| formula | space group | case | theory | WF [eV] |
|---|---|---|---|---|
| Fe2PtNi | No. 166 | (11-20) slab, d_slab = 7.8 Å | DFT-r2SCAN | 4.5 |